First-principles data

Q: What does DD-PBE0 on HSE06 geometries give for Ca on Hf's site next to a vacancy of O in monoclinic HfO2 in P21/c (charge +1, spin 1/2, on the O site with 3 Hf at a mean 2.08 Å, about C1 symmetry, nucleus: Hf with 7 O at 2.02 to 2.24 Å, 2.12 Å from the atom with the most spin) (remark: this charge is never the stable one)?
A: The spin density integrated over the atom's Voronoi cell is -0.011 electrons.

Task: estimate the PBEsol on HSE06 geometries result for a complex of a S-on-C substitution and a vanadium-on-Si substitution in 4H-silicon carbide (4H polytype, charge +1, spin 1, on the quasi-cubic site of C and the quasi-cubic site of Si, about C3v symmetry, nucleus: Si with 3 C at 1.84 to 1.85 Å and 1 S at 2.18 Å, 3.73 Å from the atom with the most spin, mean of 3 alike).
Answer: spin density integrated over the atom's Voronoi cell 0.016 electrons